Computed values

## LiClF [No. 139]
BLYP results
formation energy: -1.86 eV per atom